Computed values

r2SCAN+rVV10 run on crystalline LaF3 in P-3c1, etch reaction LaF3(s) + 2 HI(g) → LaFI2(g) + 2 HF(g) finished: total reaction energy per atom removed = 4.62 eV
r2SCAN+rVV10 run on SiH3(NMe2) adsorbed on α-cristobalite SiO2(101) with 4.9 F per nm², molecular adsorbate, areal density 0.61 nm⁻² finished: shortest nonbonded distance from Si of the adsorbed species to F of the substrate surface = 3.35 angstrom
ωB97M-V//ωB97X-D3(BJ) run on gaseous HOSO3 (remark: not checked against measurements) finished: adiabatic ionization energy (AIE) = 11.80 eV
HSE06 hybrid DFT run on monoclinic hafnium oxide in P2_1/c, Au atom occupying a Hf lattice site, charge -2, spin 1/2, about C1 symmetry, nucleus: O with 3 Hf at 2.08 to 2.22 Å and 1 Au at 2.09 Å, 2.09 Å from the atom with the most spin finished: Fermi contact hyperfine coupling a_iso of ¹⁷O = -48.5 MHz, anisotropic ¹⁷O hyperfine coupling constant b (A∥ = a + 2b) = -12.5 MHz, C_Q(¹⁷O) = -2.56 MHz, η = 0.12, Voronoi spin population of the atom = 0.074 electrons, l = 0 projected spin population in the atom's PAW sphere = 0.006 electrons
scalar-relativistic r2SCAN run on single gas-phase pair of neutral Fe and Br atoms, lowest-lying state found, unrestricted orbitals finished: expectation value of S² at a separation of 2 Å = 3.87
r2SCAN meta-GGA run on amorphous oxide of In and Zn in the atomic ratio 5:1, O vacancy (charge +1; the missing O was bonded to 3 In and 1 Zn; nearest metals In at 1.7 Å, Zn at 2.4 Å, In at 2.7 Å, In at 2.9 Å and In at 2.9 Å) (remark: not checked against measurements; a learned potential made the glass; it may ionize in a larger cell; this form is never the stable one in HSE06) finished: standard deviation of the full EPR spectrum due to In, Ga and H hyperfine splittings = 401.7 mT, square root of the second central moment of the full EPR spectrum due to In, Ga and H hyperfine interactions without the nucleus contributing most = 54.1 mT, spin-density participation ratio normalised to a cell of about 170 atoms = 0.067
ωB97M-V//ωB97X-D3(BJ) run on gas-phase dissociative electron attachment e⁻ + ZrCl3(NEtMe) → ZrCl3 + NEtMe⁻ (remark: not checked against measurements) finished: thermochemical onset at 0 K = 3.27 eV
r2SCAN-D4//ωB97X-D3(BJ) run on reactant complex of the gas-phase reaction Al(CH3CH(CH3)O)(CH3)2 + Si(NH2)(OSiH3)3 → Al(NHSi(OSiH3)3)(CH3CH(CH3)O)(CH3) + CH4, singlet; second reactant: a molecular model of an amino group on oxide; surface modeled: silicon oxynitride (remark: not checked against measurements) finished: ΔH(298 K) relative to separated reactants = -110.3 kJ mol⁻¹
r2SCAN+rVV10//rev-vdW-DF2 run on an adlayer of atomic Rh on Si-terminated MnP-type RhSi(011) (axes b < a < c), 1.58 nm² cell (remark: not checked against measurements; the surface itself rearranges; lies above a mixture of thinner and denser layers in rev-vdW-DF2) finished: mean energy of formation per adsorbate from Rh(s) at 7.6 per nm² = 0.47 eV, mean energy of formation per adsorbate from Rh(s) at 10.1 per nm² = 0.41 eV, mean energy of formation per adsorbate from Rh(s) at 15.2 per nm² = 0.34 eV
rev-vdW-DF2 run on CH2C(CH)NC(CH3)NC(CH2)CH2* → CH2C(CH2)NC(CH3)NCCH2* + CH* step on the Ni-terminated (100) facet of δ-Ni2Si, indexed with b < a < c (remark: this method missed its lab check) finished: activation energy from the adsorbed reactant = 1.44 eV
r2SCAN + defect scattering theory run on cubic ruthenium aluminide in Pm-3m, Cr atom occupying an Al lattice site (remark: not checked against measurements; it's magnetic in only some functionals; its electronic state is unsure) finished: dρ_0/dc (c → 0) = 5.26 μΩ cm per at.%
r2SCAN-D4//ωB97X-D3(BJ) run on gas-phase dissociation MoF5(NHtBu) → MoF4(NHtBu) + F (remark: not checked against measurements) finished: bond dissociation energy (BDE) at 0 K = 3.66 eV
r2SCAN with HSE06 band edges run on cubic SrTiO3 in Pm-3m, Fe on Ti's site (remark: a further charge may be stable; this method missed its lab check) finished: highest stable charge state = 1 e, lowest stable net charge = -2 e
LDA on r2SCAN+rVV10 geometries run on a free-standing (001) film of 6 cation layers cut from polar orthorhombic (Pca21) HfO2, polar axis c, 1×2 cell, with 2 × (OH⁻ added on the positive face and H⁺ added on the negative face), doped with 2 Sm for Hf and 1 O vacancy per 52 Å² cell, dopants in the outermost cation layer at the polarization's negative face (remark: not checked against measurements) finished: solution energy (taking up bixbyite Sm2O3 and giving off monoclinic HfO2) = -0.542 eV per Sm
r2SCAN + a Boltzmann size-effect model run on C15 Al2Ca in Fd-3m, (111) top surface, current along [10-1], single crystal with fully diffuse surfaces (remark: not checked against measurements; its bulk resistivity comes from a calculation that missed its lab check) finished: 295 K resistivity of a 5 nm-thick film = 16.7 μΩ cm, 295 K resistivity of a 10 nm-thick film = 13.7 μΩ cm, 295 K resistivity of a 20 nm-thick film = 11.9 μΩ cm
ωB97M-V/SMD//B3LYP-D4 with no outer waters run on the aqueous conversion of [Mn(C2O4)(H2O)4] (octahedral, sextet, ligand bound by 2 carboxyl O) to [Mn(C2O4)(H2O)5] (pentagonal bipyramidal, sextet, ligand bound by 2 carboxyl O), balanced by liquid water; ligand, in any protonation state: oxalate (remark: not checked against measurements) finished: change in standard Gibbs free energy at 25 °C = 18.8 kJ mol⁻¹
r2SCAN-D4/SMD//B3LYP-D4 run on the aqueous cleavage of the Si-Si bond of Si(SiH3)2(OH)-SiH3 (a cluster model of silicon) by water (helped by HF), 3 further explicit waters, etchant at 1 mol/L, associative path (remark: this method missed its lab check; the change with temperature is unreliable) finished: log10 k (Eyring, per bond, k in s⁻¹, 80 °C, 1 M etchant) = -6.9
r2SCAN + SOC run on C40 niobium disilicide (remark: not checked against measurements) finished: (ħω_p,a)² = 9.79 eV², square of the intraband plasma energy along the c axis = 16.4 eV²
HSE06 (partly with r2SCAN force constants) + T-matrix and Boltzmann transport run on 4H-SiC in P63mc, Ti on C's site, 4H polytype, hexagonal (h) C site, charge +2, Ti relaxed off the site, like an interstitial beside a vacancy, no free-carrier scattering, averaged over directions (remark: the same calculation in r2SCAN missed its lab check on dopants that give free carriers; the defect's scattering is probably a little low; rough, as it's largely extrapolated to long waves; from a small supercell, whose images affect the defect strongly) finished: phononic thermal conductivity at 300 K with 1 × 10²¹ defects per cubic centimetre = 66.4 W/m-K
transition-state theory with Eckart tunneling on r2SCAN-D4//ωB97X-D3(BJ) run on homogeneous gas reaction in which WCl5 and SiH(CH3)3 swap ligands to yield WHCl4 and SiCl(CH3)3 (remark: not checked against measurements; strong spin-orbit coupling is left out) finished: log10 k at 100 °C (high-pressure limit, k in cm³ molecule⁻¹ s⁻¹) = -19.3, log10 k at 200 °C (high-pressure limit, k in cm³ molecule⁻¹ s⁻¹) = -18.4, log10 k at 300 °C (high-pressure limit, k in cm³ molecule⁻¹ s⁻¹) = -17.7, log10 k at 400 °C (high-pressure limit, k in cm³ molecule⁻¹ s⁻¹) = -17.3
ωB97X-D3(BJ) run on gaseous AlCl2(NSi2H6)⁻, doublet, anion of: dichloro(disilylamido)aluminium finished: ZPVE = 1.639 eV
rev-vdW-DF2 run on SiH on the Si-terminated (021) facet of TiSi2 in the C49 structure (axis convention a < c < b) finished: total net Bader charge summed over the adsorbate atoms = -0.18 e, adsorption-induced work function change at a coverage of one adsorbate per 1.36 nm² = -0.14 eV, highest harmonic vibrational frequency of the adsorbate = 2086 cm⁻¹
r2SCAN meta-GGA run on reduced-density amorphous InGaZnO4 (ρ = 5.53 g cm⁻³), In atom (neighbours O at 2.10, 2.10, 2.19, 2.21, 2.22 and 2.35 Å; nearest metal In at 3.23 Å; 4.65 Å from the defect) at an O vacancy holding one H (charge 0; as H on metal; the missing O was bonded to 2 In and 1 Zn; nearest metals In at 1.9 Å, In at 2.3 Å, Zn at 2.4 Å, In at 3.2 Å and Zn at 3.3 Å) (remark: a learned potential made the glass; this form is never the stable one in HSE06) finished: site-projected s spin magnetisation (PAW sphere) = 0.003 electrons, α minus β p-electron population in the atom's PAW sphere = 0.000 electrons, l = 2 spin population in the atom's PAW augmentation sphere = 0.001 electrons
r2SCAN meta-GGA run on HfSiO4 in I41/amd, Si on Hf's site next to interstitial H, charge +1, C1 symmetry, local vibrational mode: the highest of 3, mainly a stretch of O-H (remark: rough, as the stretch pulls hard on its neighbours) finished: harmonic frequency = 3131 cm⁻¹, harmonic frequency with the defect's H replaced by D = 2285 cm⁻¹, harmonic frequency ω with an O atom 1.00 Å away from the defect's H labeled as ¹⁸O instead of ¹⁶O = 3120 cm⁻¹